DFT results

- Cs3Y2ScSe6 (C2/m): r2SCAN+rVV10 shifted to the HSE06 gap index of refraction at 589 nm for light polarized perpendicular to the ab-plane 2.40, nb(589 nm) 2.51, index of refraction along a at a wavelength of 589 nm 2.51